First-principles data

Calculations on Na2VSiO7C (P21/m) with r2SCAN+U yield an O 2p PDOS per atom integrated over occupied states of 5.0 and a VBM-referenced center of mass of the occupied O 2p partial DOS of -4.02 eV.

With r2SCAN, we obtain for ScNi3Ge2 (P6/mmm) a Sc 3d PDOS per atom integrated over occupied states of 1.9, a barycentre of the filled part of the Sc 3d band referenced to the Fermi energy of -2.18 eV, a Ni 3d PDOS per atom integrated over occupied states of 8.9, a barycentre of the filled part of the Ni 3d band referenced to the Fermi energy of -2.39 eV, a Ge 4s PDOS per atom integrated over occupied states of 1.4 and a barycentre of the filled part of the Ge 4s band referenced to the Fermi energy of -9.84 eV.

Calculations on Ba2GeTe3 (C2/c) with r2SCAN+rVV10 yield a Ba 5p PDOS per atom integrated over occupied states of 6.0, a VBM-referenced center of mass of the occupied Ba 5p partial DOS of -12.78 eV, a Ge 4s PDOS per atom integrated over occupied states of 1.9, a VBM-referenced center of mass of the occupied Ge 4s partial DOS of -6.60 eV, a Ge 4p PDOS per atom integrated over occupied states of 2.0 and a Te 5s PDOS per atom integrated over occupied states of 1.8.

Calculations on In3NaCl4 (Pmn21) with r2SCAN+rVV10 yield an In 5s PDOS per atom integrated over occupied states of 1.7, a VBM-referenced center of mass of the occupied In 5s partial DOS of -3.13 eV, an In 5p PDOS per atom integrated over occupied states of 1.0, a Cl 3p PDOS per atom integrated over occupied states of 5.5 and a VBM-referenced center of mass of the occupied Cl 3p partial DOS of -3.56 eV.